{"compound": "GaB4As2P2Sb", "space_group": "P1", "method": "DFT-HSE06", "remark": "doubtful: it includes the strain energy of another functional's geometry", "enthalpy of mixing ΔH_mix from the I-4 end members GaB4P4Sb and GaB4As4Sb [meV atom⁻¹]": 3.137}